GdFeO3-type barium zirconium trisulfide, (100) surface plane, thickness t = 10.6 Å | HSE06@PBE | valence band maximum below the vacuum level 6.42 eV
diamond cubic Si (space group Fd-3m), (111) surface, 12.6 Å film, hydrogen-capped | LDA | valence band maximum below the vacuum level 4.87 eV
zinc-blende aluminium arsenide, (110) surface plane, thickness t = 18.2 Å | HSE06@PBE | valence band maximum below the vacuum level 5.73 eV [observed: AlAs (F-43m): ionisation energy 6 eV]
BiSb<sub>3</sub>Se<sub>3</sub>STe<sub>2</sub>, 2D slab | PBE (remark: doubtful) | valence band maximum below the vacuum level 5.74 eV